DFT results

r²SCAN on r²SCAN+rVV10 geometries gives a free-standing (001) film of 6 cation layers cut from polar orthorhombic (Pca21) HfO2 (polar axis c, 1×2 cell, with 2 × (OH⁻ added on the positive face and H⁺ added on the negative face), doped with 2 Dy for Hf and 1 O vacancy per 52 Å² cell, dopants in the middle layers) (remark: not checked against measurements; the doped film is only metastable) a solution energy (taking up bixbyite Dy2O3 and giving off monoclinic HfO2) of -0.143 eV per Dy.